First-principles data

Formula  Space group  Case  Functional  Remark  γ_surf [J m⁻²]
KH  Fm-3m  (110) surface, 11.9 Å film  LDA (VWN)  doubtful: it includes the strain energy of another functional's geometry  0.39
CuAl4  C2/m  (001) surface, 5.9 Å film  EAM (force field)  -  0.98